DFT results

With r2SCAN+rVV10, we obtain for the monoclinic niobium pentoxide (100)/single-layer molybdenum disulfide interface (remark: this method missed its lab check) a normal component of the film's electronic dielectric tensor of 5.78.

Calculations on the tetragonal lanthanum oxyfluoride (001)/cubic zirconium nitride (100) interface with r2SCAN+rVV10 (remark: this method missed its lab check) yield a normal component of the film's electronic dielectric tensor of 3.15.

Calculations on the hexagonal boron nitride (0001)/single-layer molybdenum diselenide interface with r2SCAN+rVV10 (remark: this method missed its lab check) yield a normal component of the film's electronic dielectric tensor of 2.73.

With r2SCAN+rVV10, we obtain for Pnma LaScO3(100) on Im-3m Ta(110) (remark: carriers leaked into the film; this method missed its lab check) a normal component of the film's electronic dielectric tensor of 4.65.

With r2SCAN+rVV10, we obtain for the perovskite yttrium scandate (100)/fcc platinum (110) interface (remark: this method missed its lab check) a normal component of the film's electronic dielectric tensor of 4.43.

Calculations on Pm-3m BaZrO3(100) on Fm-3m NbN(100) with r2SCAN+rVV10 (remark: this method missed its lab check) yield a normal component of the film's electronic dielectric tensor of 4.52.

With r2SCAN+rVV10, we obtain for the hexagonal boron nitride (0001)/cubic titanium nitride (100) interface (remark: this method missed its lab check) a normal component of the film's electronic dielectric tensor of 2.73.

Calculations on the monoclinic tantalum pentoxide (100)/hexagonal ruthenium (0001) interface with r2SCAN+rVV10 (remark: this method missed its lab check) yield a normal component of the film's electronic dielectric tensor of 5.12.